Simulation summary

| crystal | symmetry | case | method | result | observed |
|---|---|---|---|---|---|
| LaAl2LuO6 | P3m1 | - | DFT (PBEsol) | lowest optical phonon at the zone centre (negative if imaginary) 53.03 cm⁻¹; mean electronic relative permittivity 4.400; long-wavelength refractive index (mean over directions) 2.098; birefringence (extraordinary less ordinary index) -0.097 | - |
| α-Bi2O3 | P21/c | +0.8% biaxial strain in the (001) plane | DFT (PBEsol) | lowest optical phonon at the zone centre (negative if imaginary) 41.15 cm⁻¹; mean electronic relative permittivity 6.800; long-wavelength refractive index (mean over directions) 2.608 | unstrained Bi2O3 (P21/c): refractive index = 2.45 (at 589 nm) |